crystal, symmetry, method, volume [A^3/atom]
Au2BaP6Si4Sr, Pm, GGA-PBEsol, 22.0